DFT results

| compound | system | method | remark | result |
|---|---|---|---|---|
| gaseous W(iBu)F5 | - | PBE0-D3(BJ) | - | dipole moment of the molecule, μ 2.80 D; highest occupied molecular orbital (HOMO) energy -8.89 eV; theoretical ΔE_HOMO-LUMO 5.09 eV; ZPE 351.2 kJ/mol; molar entropy under standard conditions of pressure, 298 K 474 J/(mol K); calculated harmonic wavenumber of the strongest IR absorption band 688 cm⁻¹ |
| gaseous [InH2I]2 | - | PBE0-D3(BJ) | - | dipole moment of the molecule, μ 0.43 D; highest occupied molecular orbital (HOMO) energy -7.66 eV; theoretical ΔE_HOMO-LUMO 6.25 eV; ZPE 70.1 kJ/mol; molar entropy under standard conditions of pressure, 298 K 428 J/(mol K); calculated harmonic wavenumber of the strongest IR absorption band 549 cm⁻¹ |
| gaseous InH2(tBu) | name: (tert-butyl)dihydridoindium | ωB97M-V without VV10//ωB97X-D3(BJ) | - | permanent dipole moment (PDM) 0.72 D |
| gaseous Ti(C5Me5)(C6H13N2)(Me)2 (C6H13N2 has SMILES CCN=C(C)[N-]CC) | from the crystal with space group P212121, 4 formula units per primitive cell, hypothetical packing copied from the Hf analogue | rev-vdW-DF2 | - | magnitude of the molecular dipole 3.12 D; mean distance between bonded titanium and nitrogen atoms 2.152 Å; mean distance between bonded titanium and carbon atoms 2.318 Å |
| gaseous YCp2(SiMe3) | - | PBE0-D3(BJ) | - | dipole moment of the molecule, μ 3.49 D; highest occupied molecular orbital (HOMO) energy -5.17 eV; theoretical ΔE_HOMO-LUMO 3.64 eV; ZPE 729.4 kJ/mol; molar entropy under standard conditions of pressure, 298 K 594 J/(mol K); calculated harmonic wavenumber of the strongest IR absorption band 799 cm⁻¹ |
| gaseous Ti(OMe)4 | - | PBE0-D3(BJ) | - | dipole moment of the molecule, μ 0.08 D; highest occupied molecular orbital (HOMO) energy -7.65 eV; theoretical ΔE_HOMO-LUMO 7.07 eV; ZPE 436.7 kJ/mol; molar entropy under standard conditions of pressure, 298 K 522 J/(mol K); calculated harmonic wavenumber of the strongest IR absorption band 1192 cm⁻¹ |
| gaseous BMe2(OH) | name: hydroxydimethylborane | ωB97M-V without VV10//ωB97X-D3(BJ) | - | permanent dipole moment (PDM) 1.39 D |
| gaseous BiMe2F | - | PBE0-D3(BJ) | - | dipole moment of the molecule, μ 3.34 D; highest occupied molecular orbital (HOMO) energy -7.18 eV; theoretical ΔE_HOMO-LUMO 6.03 eV; ZPE 191.7 kJ/mol; molar entropy under standard conditions of pressure, 298 K 362 J/(mol K); calculated harmonic wavenumber of the strongest IR absorption band 539 cm⁻¹ |
| single gas-phase pair of neutral Y and Ta atoms | for the lowest state found, signed by the polarity of the tantalum end | scalar-relativistic r2SCAN | - | dipole moment at a separation of 1.4 Å -0.56 D; dipole moment at a separation of 1.5 Å -0.82 D; dipole moment at a separation of 1.6 Å -1.19 D; dipole moment at a separation of 1.8 Å -2.23 D; dipole moment at a separation of 2 Å -3.82 D; dipole moment at a separation of 2.2 Å -3.61 D |
| single gas-phase pair of neutral In and Pb atoms | for the lowest state found, signed by the polarity of the lead end | scalar-relativistic r2SCAN | - | dipole moment at a separation of 0.4 Å 0.50 D; dipole moment at a separation of 0.45 Å 0.49 D; dipole moment at a separation of 0.5 Å 3.01 D; dipole moment at a separation of 0.6 Å 1.30 D; dipole moment at a separation of 0.7 Å 0.14 D; dipole moment at a separation of 0.8 Å -0.27 D |
| gaseous Cu(allyl)2 | name: bis(allyl)copper | ωB97M-V without VV10//ωB97X-D3(BJ) | - | permanent dipole moment (PDM) 0.48 D |
| gaseous HfCl(OEt) | name: chloro(ethoxo)hafnium | ωB97M-V without VV10//ωB97X-D3(BJ) | the spin-orbit correction may lower a closed shell slightly too much | permanent dipole moment (PDM) 3.30 D |